Calculated properties

## C4H12I4N2 (P-1), at 9 GPa
DFT (r2SCAN) results
calculated band gap: 1.71 eV

## Al3SbAs2 (P-3m1), P3m1 order with 33% unlike pairs
TM results
calculated band gap: 0.00 eV

## SrAuO2 (Cmmm)
HLE17 results
calculated band gap: 0.00 eV

## Nb2WS4Se2 (P3m1), ε_biax = +4.5% in the (0001) plane, all other strains zero
GFN1-xTB (tight binding) results
remark: doubtful: it relaxed to a cell whose proportions differ from the given one's by over 8%
calculated band gap: 0.00 eV